First-principles data

formula, case, method, remark, "enthalpy minus the summed enthalpies of the isolated reactants, all at 298 K [kJ/mol]"
the product complex of the gas-phase abstraction WCl5 + SiH3 → WCl4 + SiH3Cl, triplet, r2SCAN-D4//ωB97X-D3(BJ), not checked against measurements; strong spin-orbit coupling is left out, -191.8
the product complex of the gas-phase ligand exchange MoO2Cl2 + AlI3 → MoO2ClI + AlClI2, singlet, r2SCAN-D4//ωB97X-D3(BJ), not checked against measurements, -100.2
intermediate of the gas-phase ligand exchange Ti(CH3CH(CH3)O)4 + AlH3 → TiH(CH3CH(CH3)O)3 + AlH2(CH3CH(CH3)O), "singlet, with both the old and the new bonds", r2SCAN-D4//ωB97X-D3(BJ), not checked against measurements, -149.2
reactant complex of the gas-phase reaction Hf(CH3O)(MeCp)2(CH3) + HOSiH2OSiH2OH → Hf(OSiH2OSiH2OH)(CH3O)(MeCp)2 + CH4, singlet; second reactant: a molecular model of a pair of neighbouring silanols; surface modeled: silica, PBE0-D3(BJ)//ωB97X-D3(BJ), not checked against measurements, -59.5